r²SCAN run on KNb8O14 (Pbam, orthorhombic) finished: electron occupation of the 3p subshell per potassium atom = 6.0, occupied K 3p band centre relative to EF = -13.57 eV, electron occupation of the 4d subshell per niobium atom = 3.1, occupied Nb 4d band centre relative to EF = -3.82 eV, electron occupation of the 2p subshell per oxygen atom = 4.9, occupied O 2p band centre relative to EF = -4.94 eV
r²SCAN run on Ba3In9Mg2 (Immm, orthorhombic) finished: electron occupation of the 5p subshell per barium atom = 5.9, occupied Ba 5p band centre relative to EF = -14.03 eV, electron occupation of the 5s subshell per indium atom = 1.3, occupied In 5s band centre relative to EF = -5.64 eV, electron occupation of the 5p subshell per indium atom = 2.5, occupied In 5p band centre relative to EF = -2.55 eV
r2SCAN+rVV10 run on PSc2Te2 (R-3m, rhombohedral) finished: electron occupation of the 3d subshell per scandium atom = 1.8, electron occupation of the 3p subshell per phosphorus atom = 4.1, occupied P 3p band centre relative to EF = -2.59 eV, electron occupation of the 5s subshell per tellurium atom = 1.8, occupied Te 5s band centre relative to EF = -10.34 eV, electron occupation of the 5p subshell per tellurium atom = 4.4
r²SCAN run on UPtGe (Pnma) finished: electron occupation of the 4s subshell per germanium atom = 1.3, occupied Ge 4s band centre relative to EF = -9.13 eV, electron occupation of the 4p subshell per germanium atom = 2.8, occupied Ge 4p band centre relative to EF = -3.31 eV
r²SCAN run on N3OZr4 (Cmmm, orthorhombic) finished: electron occupation of the 4d subshell per zirconium atom = 2.5, occupied Zr 4d band centre relative to EF = -4.19 eV, electron occupation of the 2p subshell per oxygen atom = 5.0, occupied O 2p band centre relative to EF = -7.09 eV, electron occupation of the 2p subshell per nitrogen atom = 4.1, occupied N 2p band centre relative to EF = -5.63 eV
r2SCAN+rVV10 run on BiCs4Na2Sb (P-6m2, hexagonal) finished: electron occupation of the 5s subshell per antimony atom = 1.8, Sb 5s-band center vs. VBM (occupied states) = -7.21 eV, electron occupation of the 5p subshell per antimony atom = 4.7, Sb 5p-band center vs. VBM (occupied states) = -0.42 eV
r²SCAN run on CaZn2Al4 (Cmmm) finished: electron occupation of the 3d subshell per zinc atom = 9.9, occupied Zn 3d band centre relative to EF = -7.86 eV, electron occupation of the 3p subshell per aluminum atom = 2.5, occupied Al 3p band centre relative to EF = -3.95 eV
r²SCAN run on BBaNRh (P4/nmm, tetragonal) finished: electron occupation of the 2p subshell per nitrogen atom = 4.3, occupied N 2p band centre relative to EF = -2.57 eV
r2SCAN+rVV10 run on Rb2TcBr5Cl (I4mm) finished: electron occupation of the 4p subshell per rubidium atom = 6.0, Rb 4p-band center vs. VBM (occupied states) = -9.31 eV, electron occupation of the 4d subshell per technetium atom = 5.3, Tc 4d-band center vs. VBM (occupied states) = -2.66 eV, electron occupation of the 4p subshell per bromine atom = 5.4, Br 4p-band center vs. VBM (occupied states) = -1.62 eV
r2SCAN+U run on MnCmO4 (I4_1/amd, tetragonal) finished: electron occupation of the 2p subshell per oxygen atom = 4.8, O 2p-band center vs. VBM (occupied states) = -3.14 eV
r²SCAN run on LaSc2 (C2/m, monoclinic) finished: electron occupation of the 5d subshell per lanthanum atom = 2.7, occupied La 5d band centre relative to EF = -1.07 eV, electron occupation of the 4f subshell per lanthanum atom = 0.1, occupied La 4f band centre relative to EF = -0.54 eV, electron occupation of the 3d subshell per scandium atom = 1.7, occupied Sc 3d band centre relative to EF = -0.73 eV
r²SCAN run on half-Heusler BiDyPt finished: electron occupation of the 6p subshell per bismuth atom = 3.5, occupied Bi 6p band centre relative to EF = -3.43 eV
r²SCAN run on Ba2O5RbSb (Immm, orthorhombic) finished: electron occupation of the 5p subshell per antimony atom = 1.1, Sb 5p-band center vs. VBM (occupied states) = -3.86 eV, electron occupation of the 2p subshell per oxygen atom = 5.3, O 2p-band center vs. VBM (occupied states) = -1.52 eV
r2SCAN+rVV10 run on Ca2LaSi2Zn2 (R-3m, rhombohedral) finished: electron occupation of the 3p subshell per silicon atom = 3.9, occupied Si 3p band centre relative to EF = -2.49 eV
r²SCAN run on NbTi (P2_1/m, monoclinic) finished: electron occupation of the 3d subshell per titanium atom = 2.9, occupied Ti 3d band centre relative to EF = -1.24 eV, electron occupation of the 4d subshell per niobium atom = 4.4, occupied Nb 4d band centre relative to EF = -1.65 eV
r²SCAN run on CuGa2Ni9 (P4/mmm, tetragonal) finished: electron occupation of the 4p subshell per gallium atom = 2.6, occupied Ga 4p band centre relative to EF = -4.38 eV
r²SCAN run on IrZn2 (I4/mmm, tetragonal) finished: electron occupation of the 5d subshell per iridium atom = 8.5, occupied Ir 5d band centre relative to EF = -2.60 eV, electron occupation of the 3d subshell per zinc atom = 10, occupied Zn 3d band centre relative to EF = -7.42 eV
r²SCAN run on Ca2VN3 (Cmc21) finished: electron occupation of the 3d subshell per vanadium atom = 3.2, V 3d-band center vs. VBM (occupied states) = -2.75 eV, electron occupation of the 2p subshell per nitrogen atom = 4.4, N 2p-band center vs. VBM (occupied states) = -1.90 eV
r²SCAN run on Al3CrSc3Si2 (P-62m, hexagonal) finished: electron occupation of the 3p subshell per silicon atom = 3.2, occupied Si 3p band centre relative to EF = -3.33 eV
r²SCAN run on LiNd6O4(BO3)3F2 (C2/c) finished: electron occupation of the 5d subshell per neodymium atom = 1.2, Nd 5d-band center vs. VBM (occupied states) = -2.31 eV, electron occupation of the 2p subshell per boron atom = 1.0, B 2p-band center vs. VBM (occupied states) = -4.01 eV, electron occupation of the 2p subshell per oxygen atom = 4.9, O 2p-band center vs. VBM (occupied states) = -1.84 eV
r²SCAN run on Al14Ti (P4_2/mnm, tetragonal) finished: electron occupation of the 3d subshell per titanium atom = 3.2, occupied Ti 3d band centre relative to EF = -1.59 eV, electron occupation of the 3p subshell per aluminum atom = 2.1, occupied Al 3p band centre relative to EF = -4.29 eV
r²SCAN run on LaEuRu4Si4 (P4/mmm) finished: electron occupation of the 4f subshell per europium atom = 6.7, occupied Eu 4f band centre relative to EF = -0.35 eV, electron occupation of the 4d subshell per ruthenium atom = 7.5, occupied Ru 4d band centre relative to EF = -2.43 eV, electron occupation of the 3p subshell per silicon atom = 2.7, occupied Si 3p band centre relative to EF = -3.34 eV
r²SCAN run on Ga2In2Pd7 (P-1, triclinic) finished: electron occupation of the 4d subshell per palladium atom = 9.3, occupied Pd 4d band centre relative to EF = -3.04 eV, electron occupation of the 5s subshell per indium atom = 1.1, occupied In 5s band centre relative to EF = -6.10 eV, electron occupation of the 5p subshell per indium atom = 1.9, occupied In 5p band centre relative to EF = -3.48 eV
r²SCAN run on In3Na3O8Pd (R-3m, rhombohedral) finished: electron occupation of the 2p subshell per oxygen atom = 5.0, O 2p-band center vs. VBM (occupied states) = -2.11 eV